{"formula": "rock-salt AgCl(001) surface", "case": "5.4 Å thin film", "xc": "r2SCAN+rVV10", "ionization energy [eV]": 6.02, "measured": "AgCl (Fm-3m): ionisation energy = 6 eV (photoemission threshold)"}
{"formula": "AlBN₂", "case": "(112̄0) surface slab, around 7 Å thick, {110} surface in the parent cubic setting", "xc": "HSE03", "ionization energy [eV]": 5.50}
{"formula": "wurtzite GaAs(101̄0) surface", "sg": "#186", "case": "10.4 Å thin film", "xc": "optB88-vdW", "ionization energy [eV]": 5.02, "measured": "GaAs (phase not stated): ionisation energy = 5.47 eV (photothreshold)"}
{"formula": "strontium telluride SrTe", "case": "(001) surface slab, thickness ~13 Å, Ba replacing the outermost Sr atoms", "xc": "DFT-PBE", "ionization energy [eV]": 4.07}
{"formula": "indium gallium aluminum arsenide InGaAlAs₃", "sg": "#156", "case": "(112̄0) surface, 6.2 Å thin film", "xc": "PBEsol+D3", "ionization energy [eV]": 5.17}
{"formula": "Sc₂SeTe₂", "case": "Va_Te× (6-fold site) in a sheet, 35-atom supercell", "xc": "HSE03", "remark": "doubtful", "ionization energy [eV]": 5.10}
{"formula": "wurtzite SiC(101̄0) surface", "case": "8.0-Å-thick slab passivated with hydrogen", "xc": "DFT-PBEsol", "ionization energy [eV]": 4.97}
{"formula": "wurtzite CdSe(101̄0) surface", "sg": "#186", "case": "14.9 Å thin film", "xc": "DFT-PBEsol", "ionization energy [eV]": 5.67, "measured": "CdSe (wurtzite, P63mc): ionisation energy = 6.62 eV (photothreshold)"}